Calculated properties

Ga_B in free-standing monolayer h-BN | r2SCAN+rVV10+SOC (remark: the conduction band edge is a weakly bound state; such values missed their lab check) | (0/-1) charge transition level below the CBM 1.44 eV
interstitial oxygen in amorphous indium gallium oxide (In:Ga = 1:1), peroxide site, bond lengths at q = 0: O(1)–Ga 1.90 Å, O(1)–In 2.18 and 2.53 Å, O(2)–In 2.13 and 2.43 Å | hybrid DFT (HSE06) (remark: a learned potential made the glass; not checked against measurements, and a related check on crystals missed; a single hole may be bound too weakly; one site in one model) | (0/-1) charge transition level below the CBM 0.73 eV | (-1/-2) charge transition level below the CBM 1.16 eV | (0/-1) charge transition level above the VBM 1.83 eV | (-1/-2) charge transition level above the VBM 1.39 eV
one N atom replacing one O atom in amorphous In-Ga-Zn oxide (In:Ga:Zn atomic ratio 2:3:1), 3-fold O site, pre-defect distances 1.83/1.87 Å to Ga and 2.16 Å to In | HISS (remark: a learned potential made the glass; not checked against measurements, and a related check on crystals missed; a single hole may be bound too weakly; one site in one model) | (+1/0) charge transition level below the CBM 1.62 eV | (0/-1) charge transition level below the CBM 1.52 eV | (+1/0) charge transition level above the VBM 1.82 eV | (0/-1) charge transition level above the VBM 1.92 eV
one N atom replacing one O atom in amorphous In-Ga-Zn oxide (In:Ga:Zn atomic ratio 2:1:1), at an O site with original In–O bond lengths of 2.10, 2.17, 2.19 and 2.38 Å | HISS (remark: a learned potential made the glass; not checked against measurements, and a related check on crystals missed; a single hole may be bound too weakly; one site in one model) | (0/-1) charge transition level below the CBM 1.40 eV | (0/-1) charge transition level above the VBM 1.98 eV
O vacancy in a-Ga2O3, independent structural model 7 with 180 atoms | HISS (remark: a learned potential made the glass; not checked against measurements; corrected for the glass's own relaxation) | +2/0 transition level depth below the conduction band edge, from the global-minimum site of each charge state 0.52 eV
peroxide O-O bond arising from self-trapping of holes (net charge +2) in amorphous In-Ga-Zn-O with [In]:[Ga]:[Zn] = 2:1:2, on atoms within a few Å of an O site at the VBM, initially bonded to Zn (1.85 Å), Zn (1.90 Å) and In (2.11 Å) | hybrid DFT (HSE06) (remark: a learned potential made the glass; not checked against measurements, and a related check on crystals missed; one site in one model) | (+2/0) charge transition level below the CBM 1.22 eV | (+2/0) charge transition level above the VBM 1.15 eV
N on O's site in amorphous In-Ga-Zn oxide (In:Ga:Zn = 1:3:2), at an O site originally bonded to Ga at 1.87 Å, Ga at 1.87 Å, Ga at 1.88 Å | HSE06 (relaxed in HSE06) (remark: a learned potential made the glass; not checked against measurements, and a related check on crystals missed; the RPA puts such levels lower in energy; one site in one model) | (+1/-1) charge transition level below the CBM 1.45 eV
interstitial O in amorphous InGaZnO4, at a site where it rests at charge 0 as a peroxide ion, with O bonded to Ga at 2.04 Å, Zn at 2.16 Å, In at 2.27 Å, and O bonded to Ga at 2.06 Å, Ga at 2.15 Å, In at 2.42 Å | HISS (remark: a learned potential made the glass; not checked against measurements, and a related check on crystals missed; a single hole may be bound too weakly; one site in one model) | (0/-1) charge transition level below the CBM 0.83 eV | (-1/-2) charge transition level below the CBM 1.79 eV | (0/-1) charge transition level above the VBM 2.66 eV | (-1/-2) charge transition level above the VBM 1.71 eV
one N atom replacing one O atom in amorphous In-Ga-Zn oxide (In:Ga:Zn atomic ratio 1:1:2), O site, original bond lengths 1.88 Å (Ga) and 2.02, 2.07, 2.08 Å (Zn) | DD-PBE0 (remark: a learned potential made the glass; not checked against measurements, and a related check on crystals missed; one site in one model; may include the glass's own relaxation; includes a lasting rearrangement of the glass) | (+1/-1) charge transition level below the CBM 2.01 eV | (+1/-1) charge transition level above the VBM 1.56 eV
O vacancy occupied by a single H atom in amorphous In-Ga-Zn-O (In:Ga:Zn = 4:2:3), site average | HSE06 (relaxed in HSE06) (remark: a learned potential made the glass; not checked against measurements; the RPA puts such levels lower in energy; leaves out sites that trap nothing, so probably too deep for the whole film; some of its traps are shallow in r2SCAN, and may ionise in a larger cell) | (+1/-1) charge transition level below the CBM -0.77 eV | depth of the ε(+1/-1) transition level below the CBM, after any downhill hop at each charge -0.90 eV
oxygen interstitial (O_i) in a-In-Ga-Zn-O with In:Ga:Zn = 3:2:1, O_a–O_b peroxo species when q = 0, r(O_a–In) = 2.13, 2.27 Å, r(O_b–In) = 2.23, 2.25, 2.34 Å | DFT (r2SCAN) (remark: a learned potential made the glass; not checked against measurements, and a related check on crystals missed; a single hole may be bound too weakly; one site in one model) | (0/-1) charge transition level below the CBM 0.73 eV | (-1/-2) charge transition level below the CBM 0.94 eV | (0/-1) charge transition level above the VBM 0.63 eV | (-1/-2) charge transition level above the VBM 0.43 eV
one Cl atom replacing one O atom in amorphous In-Ga-Zn oxide (In:Ga:Zn atomic ratio 1:2:1), threefold O site in the pristine host, with Ga at 1.86 Å and In at 2.06 and 2.16 Å | DD-PBE0 (remark: a learned potential made the glass; not checked against measurements; one site in one model; may include the glass's own relaxation; the ion has left its site, so it's more like an interstitial near a neutral vacancy) | (+1/-1) charge transition level below the CBM 0.23 eV
oxygen interstitial (O_i) in a-In-Ga-Zn-O with In:Ga:Zn = 4:1:1, site average | HISS (remark: a learned potential made the glass; not checked against measurements, and a related check on crystals missed) | (0/-2) charge transition level below the CBM 1.17 eV | (0/-2) charge transition level above the VBM 1.96 eV
O2 interstitial in amorphous In-Ga oxide with a cation ratio of In:Ga = 2:1, at a void-edge site hosting molecular O2 (S = 1) at q = 0, neither O coordinated to a metal | DFT (r2SCAN) (remark: a learned potential made the glass; not checked against measurements, and a related check on crystals missed; one site in one model; includes a lasting rearrangement of the glass) | (0/-2) charge transition level below the CBM 0.07 eV | (-1/-2) charge transition level below the CBM 0.27 eV
molecular O2 at an interstitial site in a-In2O3, at a site beside a void where it rests at charge 0 as a triplet O2 molecule, with O bonded to In at 2.62 Å, In at 2.64 Å, and O bonded to no metal | hybrid DFT (HSE06) (remark: a learned potential made the glass; not checked against measurements, and a related check on crystals missed; one site in one model) | (0/-2) charge transition level below the CBM 0.20 eV | (0/-1) charge transition level below the CBM 0.43 eV | (-1/-2) charge transition level below the CBM -0.03 eV
interstitial hydrogen in amorphous indium zinc oxide (In:Zn = 1:1), mean over samples | hybrid DFT (HSE06) (remark: a learned potential made the glass; not checked against measurements; the RPA puts such levels lower in energy; some of its traps are shallow in r2SCAN, and may ionise in a larger cell) | +1/-1 transition level depth below the conduction band edge, from the global-minimum site of each charge state -0.77 eV
interstitial O in amorphous In-Zn oxide (In:Zn = 1:3), at a site where it rests at charge 0 as a peroxide ion, with O bonded to Zn at 1.94 Å, In at 2.17 Å, and O bonded to Zn at 1.98 Å, In at 2.24 Å, In at 2.63 Å | hybrid DFT (HSE06) (remark: a learned potential made the glass; not checked against measurements, and a related check on crystals missed; a single hole may be bound too weakly; one site in one model; includes a lasting rearrangement of the glass) | (-1/-2) charge transition level below the CBM 1.05 eV | (-1/-2) charge transition level above the VBM 1.09 eV
N_O defect in a-In-Ga-O (In/Ga = 1/5), at the position of a host O atom formerly bound to Ga (1.84 Å), Ga (1.90 Å) and Ga (1.98 Å) | HSE06 (relaxed in HSE06) (remark: a learned potential made the glass; not checked against measurements, and a related check on crystals missed; one site in one model; includes a lasting rearrangement of the glass) | (0/-1) charge transition level below the CBM 1.21 eV | (+1/-1) charge transition level above the VBM 2.19 eV | (0/-1) charge transition level above the VBM 2.02 eV
F_O defect in a-Ga-Zn-O (Ga/Zn = 2/1), 4-fold O site, pre-defect distances 1.85/1.92 Å to Ga and 2.20/2.24 Å to Zn | HSE06 (relaxed in HSE06) (remark: a learned potential made the glass; not checked against measurements; one site in one model; may include the glass's own relaxation; includes a lasting rearrangement of the glass) | (+1/-1) charge transition level below the CBM -0.66 eV
interstitial O in amorphous In-Ga-Zn oxide (In:Ga:Zn = 3:1:1), at a site where it rests at charge 0 as a peroxide ion, with O bonded to In at 2.11 Å, In at 2.11 Å, and O bonded to Zn at 2.06 Å, In at 2.15 Å | DFT (r2SCAN) (remark: a learned potential made the glass; not checked against measurements, and a related check on crystals missed; a single hole may be bound too weakly; one site in one model; a lower form of another sort isn't counted) | (0/-1) charge transition level below the CBM 0.46 eV | (-1/-2) charge transition level below the CBM 0.96 eV | (0/-1) charge transition level above the VBM 0.74 eV | (-1/-2) charge transition level above the VBM 0.24 eV
interstitial hydrogen in amorphous indium zinc oxide (In:Zn = 2:1), mean over samples | hybrid DFT (HSE06) (remark: a learned potential made the glass; not checked against measurements; the RPA puts such levels lower in energy) | thermodynamic transition level (+1/-1) below E_C (most favorable site per charge state, only hydride configurations at q = -1) -1.28 eV
one Cl atom replacing one O atom in amorphous In-Ga-Zn oxide (In:Ga:Zn atomic ratio 1:3:6), host O site with Ga/Zn/Zn/In neighbours originally at 1.85/1.96/2.05/2.63 Å | HISS (remark: a learned potential made the glass; not checked against measurements; one site in one model) | (+1/-1) charge transition level below the CBM -0.45 eV
interstitial hydrogen in amorphous indium gallium oxide (In:Ga = 3:1), independent structural model 2 with 180 atoms | DD-PBE0 (remark: a learned potential made the glass; not checked against measurements) | thermodynamic transition level (+1/-1) below E_C (most favorable site per charge state, only hydride configurations at q = -1) -0.83 eV | +1/-1 transition level depth below the conduction band edge, from the global-minimum site of each charge state -0.54 eV
V_O defect in amorphous In-Zn oxide, In/Zn = 1/5, site average | hybrid DFT (HSE06) (remark: a learned potential made the glass; not checked against measurements; the RPA puts such levels lower in energy; some of its traps are shallow in r2SCAN, and may ionise in a larger cell) | (+2/0) charge transition level below the CBM -0.40 eV | depth of the ε(+2/0) transition level below the CBM, after any downhill hop at each charge -0.48 eV | E_CBM − E(+2/0) with both charge states at the same site -0.18 eV
+2 charge state of a peroxide created by self-trapping of holes in a-Ga-Zn-O (Ga-to-Zn ratio of 1 to 1), on atoms within a few Å of an O site at the top of the valence band, originally bonded to Zn at 1.86 Å, Ga at 1.97 Å, Zn at 2.01 Å, Zn at 2.01 Å | DFT (r2SCAN) (remark: a learned potential made the glass; not checked against measurements, and a related check on crystals missed; one site in one model; the holes would rather be in the valence band) | (+2/0) charge transition level below the CBM 1.55 eV | (+2/0) charge transition level above the VBM -0.21 eV
N_O defect in a-In-Zn-O (In/Zn = 1/2), at an O site with original bond lengths of 1.92, 1.99 and 2.08 Å (Zn–O) and 2.10 Å (In–O) | HSE06 (relaxed in HSE06) (remark: a learned potential made the glass; not checked against measurements, and a related check on crystals missed; the RPA puts such levels lower in energy; one site in one model) | (+1/-1) charge transition level below the CBM 0.41 eV
interstitial hydrogen in amorphous gallium zinc oxide (Ga:Zn = 5:1), independent structural model 4 with 174 atoms | HSE06 (relaxed in HSE06) (remark: a learned potential made the glass; not checked against measurements; the RPA puts such levels lower in energy) | thermodynamic transition level (+1/-1) below E_C (most favorable site per charge state, only hydride configurations at q = -1) -0.33 eV | +1/-1 transition level depth below the conduction band edge, from the global-minimum site of each charge state -0.30 eV
N_O defect in a-Ga-Zn-O (Ga/Zn = 1/5), at an O site with original Zn–O bond lengths of 1.85, 1.94, 2.02 and 2.44 Å | DFT (r2SCAN) (remark: a learned potential made the glass; not checked against measurements, and a related check on crystals missed; a single hole may be bound too weakly; one site in one model; includes a lasting rearrangement of the glass) | (+1/0) charge transition level below the CBM 0.82 eV | (0/-1) charge transition level below the CBM 0.56 eV | (+1/0) charge transition level above the VBM 0.52 eV | (0/-1) charge transition level above the VBM 0.78 eV
one N atom replacing one O atom in amorphous In-Ga-Zn oxide (In:Ga:Zn atomic ratio 1:4:1), 3-fold O site, pre-defect distances 1.82/1.83 Å to Ga and 2.02 Å to Zn | HISS (remark: a learned potential made the glass; not checked against measurements, and a related check on crystals missed; a single hole may be bound too weakly; one site in one model; includes a lasting rearrangement of the glass) | (+1/0) charge transition level below the CBM 1.82 eV | (+1/0) charge transition level above the VBM 2.11 eV
F_O defect in a-In-Zn-O (In/Zn = 5/1), 3-fold O site, pre-defect distances 1.86/1.98 Å to Zn and 2.04 Å to In | HISS (remark: a learned potential made the glass; not checked against measurements; one site in one model; the ion has left its site, so it's more like an interstitial near a neutral vacancy; includes a lasting rearrangement of the glass) | (+1/-1) charge transition level below the CBM -0.47 eV
interstitial O2 molecule in a-InGaZnO of composition In:Ga:Zn = 5:1:6, average over sites adjacent to voids | DFT (r2SCAN) (remark: a learned potential made the glass; not checked against measurements, and a related check on crystals missed) | (0/-2) charge transition level below the CBM 0.25 eV | (0/-1) charge transition level below the CBM 0.42 eV | (-1/-2) charge transition level below the CBM 0.09 eV